DFT results

low-density a-InGaZnO₄ (ρ = 4.75 g/cm³), O atom (of a hydroxyl; neighbours Zn at 2.00 Å (which has 4 O), Zn at 2.01 Å (4 O), Zn at 2.06 Å (4 O); H at 0.998 Å; 1.0 Å from the defect) at interstitial H (charge -1; as a hydroxyl; nearest metals Zn at 2.4 Å, Zn at 2.4 Å, Zn at 2.5 Å, Zn at 2.5 Å and Ga at 2.6 Å) / HSE06 on r²SCAN geometries (remark: such values missed their lab check; a learned potential made the glass; it may ionize in a larger cell; metals trap two of the electrons, and in HSE06 such forms are almost never as stable as charge +1) / quadrupole coupling C_Q of ¹⁷O -4.60 MHz / field-gradient asymmetry η 0.61